## Cs4Pb2Cl4I3Br (space group Amm2)
LAK results
remark: doubtful: it includes the strain energy of another functional's geometry
energy relative to the composition-weighted average of Cs2PbCl2Br2 and Cs2PbCl2I2 in their I4/mmm forms: 2.190 meV per atom